WTa7 [R-3m] was studied in EAM (force field), where its C44 equals 68.85 GPa, its ν (Hill average) equals 0.335, its polycrystalline longitudinal elastic wave velocity v_l equals 4.248 km/s, its polycrystalline transverse sound velocity equals 2.116 km/s and its elastic-constant Debye temperature T_D equals 271.2 K.
Sc2Rh4SnGe [P4/nmm] was studied in DFT (r2SCAN), where its C44 equals 84.79 GPa, its ν (Hill average) equals 0.313, its polycrystalline longitudinal elastic wave velocity v_l equals 5.504 km/s, its polycrystalline transverse sound velocity equals 2.873 km/s and its elastic-constant Debye temperature T_D equals 382.9 K.
Within PET-MAD-S 1.6 (machine-learned potential), In3RhIr2Zr3 [P-62m] is found to have a C44 of 82.91 GPa, a ν (Hill average) of 0.326, a polycrystalline longitudinal elastic wave velocity v_l of 4.459 km/s, a polycrystalline transverse sound velocity of 2.268 km/s and an elastic-constant Debye temperature T_D of 284.7 K.
Within EAM (force field), Cu2Ni2Co3 [R3m] is found to have a C44 of 55.56 GPa, a ν (Hill average) of 0.312, a polycrystalline longitudinal elastic wave velocity v_l of 5.235 km/s, a polycrystalline transverse sound velocity of 2.735 km/s and an elastic-constant Debye temperature T_D of 406.4 K.
Within MACE-MPA-0 (machine-learned potential), Zn12TaHfY2 [P-6m2] is found to have a C44 of 40.28 GPa, a ν (Hill average) of 0.317, a polycrystalline longitudinal elastic wave velocity v_l of 3.931 km/s, a polycrystalline transverse sound velocity of 2.037 km/s and an elastic-constant Debye temperature T_D of 264.9 K.
Ga3CoMn2 [P4/mmm] was studied in PET-OMat-S (machine-learned potential), where its C44 equals 81.98 GPa, its maximum phonon frequency at Γ (simulation cell) equals 251.0 cm^-1, its ν (Hill average) equals 0.264, its polycrystalline longitudinal elastic wave velocity v_l equals 5.057 km/s, its polycrystalline transverse sound velocity equals 2.863 km/s and its elastic-constant Debye temperature T_D equals 403.3 K.
Cd3Fe4Ge [P4/mmm] (on the lattice of Fe4Al3Ge) was studied in DFT (r2SCAN) (remark: doubtful: it relaxed to a cell whose proportions differ from the given one's by over 8%), where its C44 equals 178.1 GPa and its maximum local spin moment equals 2.679 μB.
AlZn2Ba4 [R-3m] was studied in MACE-MPA-0 (machine-learned potential), where its C44 equals 11.57 GPa, its ν (Hill average) equals 0.258, its polycrystalline longitudinal elastic wave velocity v_l equals 2.826 km/s, its polycrystalline transverse sound velocity equals 1.615 km/s and its elastic-constant Debye temperature T_D equals 157.1 K.